Simulation summary

[r²SCAN] vanadium niobium oxide (VNbO4) [Cmm2, #35], (100) face, 6.6 Å thin film: density of states within about 0.2 eV of the Fermi level = 0.174 states/eV per atom, spin polarisation near the Fermi level = 74.44 %, largest spin moment on one atom = 1.499 μB
[PBEsol] Fe2Pd8Au, (001) film, about 12 Å thick (on the ordered crystal's own axes), with Pt for the outermost Pd: density of states within about 0.2 eV of the Fermi level = 0.782 states/eV per atom, spin polarisation near the Fermi level = -40.89 %, largest spin moment on one atom = 3.385 μB